Simulation summary

α-aluminium oxide, Mg substituting for Al neighboring Mg substituting for Al, defect charge +1, electron spin 3/2, point symmetry ~C1
functional: DD-PBE0 on HSE06 geometries
remark: the ground state is unsure
summed spin population Σρ(Al): -0.05 electrons
summed spin population Σρ(Mg): 0.01 electrons
summed spin population Σρ(O): 3.04 electrons

wurtzite aluminium nitride, Si substituting for Al neighboring a vacant N site, Q = +1, S = 1/2, point group ~Cs
functional: DFT-HSE06
summed spin population Σρ(Al): 0.38 electrons
summed spin population Σρ(N): 0.28 electrons
summed spin population Σρ(Si): 0.34 electrons